We ran HSE on Cl on O's site next to Ta on Zr's site in monoclinic ZrO2 in P21/c (charge -1, spin 1/2, on the O site with 3 Zr at a mean 2.09 Å, about C1 symmetry, nucleus: Ta with 6 O at 2.09 to 2.32 Å and 1 Cl at 2.39 Å, part of the defect and with the most spin) (remark: transition-metal guests' couplings missed their lab check; this charge is never the stable one; much of the isotropic part may be the PAW potential's error; the PAW potential made test molecules' isotropic parts too large; the orbital term is left out, and may be large; the isotropic part lacks core polarization; in a test radical the isotropic part was over 25% off the all-electron value) and found that its principal ¹⁸¹Ta hyperfine value (smallest in size) is -390 MHz, its principal ¹⁸¹Ta hyperfine value (middle in size) is -440 MHz and its principal ¹⁸¹Ta hyperfine value (largest in size) is -571 MHz.

When a Ta substitutional on Hf neighboring an Y substitutional on Zr in hafnium zirconate (HfZrO4) in Pc (polar orthorhombic phase, Hf and Zr in alternate (001) planes, charge -1, spin 1/2, about C1 symmetry, nucleus: Ta with 7 O at 1.95 to 2.29 Å, part of the defect and with the most spin) is calculated with HSE (remark: transition-metal guests' couplings missed their lab check; much of the isotropic part may be the PAW potential's error; the PAW potential made test molecules' isotropic parts too large; the orbital term is left out, and may be large; the isotropic part lacks core polarization; in a test radical the isotropic part was over 25% off the all-electron value), the principal ¹⁸¹Ta hyperfine value (smallest in size) is -381 MHz, the principal ¹⁸¹Ta hyperfine value (middle in size) is -389 MHz and the principal ¹⁸¹Ta hyperfine value (largest in size) is -604 MHz.